Task: estimate the DFT (PBE) result for trigonal Ga2AsSb (P3m1).
Answer: ΔHf -0.21 eV atom⁻¹

Task: estimate the hybrid DFT (HSE06) result for orthorhombic Ga4InAs5 (Imm2) (-1% (001) biaxial strain).
Answer: calculated smallest direct gap 0.792 eV
Experiment gives Ga0.8In0.2As (alloy, F-43m) a band gap of 1.13 eV (film, 300 K, direct, epitaxial single crystal on (100) GaAs, n = 1e17 to 1e18 cm-3, electroreflectance).

Task: estimate the PBE+U result for Co2NiNb2O8 (C2/c).
Answer: magnetization M 0.61 μ_B/atom

Q: What does PBE0@PBE give for rhombohedral Ag2Li7N3 (R-3m) (strained +5.4% in shear between [1-100] and [0001])?
A: The calculated band gap Eg is 2.19 eV.